Computed values

c-In₂O₃, Ga-Zn pair (Ga_In–Zn_In), charge 0, spin 1/2, on the In site with 6 O at a mean 2.18 Å and the In site with 6 O at a mean 2.19 Å, about C1 symmetry, nucleus: In with 6 O at 2.13 to 2.27 Å, 4.83 Å from the atom with the most spin by DD-PBE0 on HSE06 geometries (remark: a lower, rearranged state exists; the isotropic part lacks core polarization) -> isotropic ¹¹⁵In hyperfine coupling a -27.7 MHz, axial ¹¹⁵In hyperfine coupling b (A∥ = a + 2b) 1.22 MHz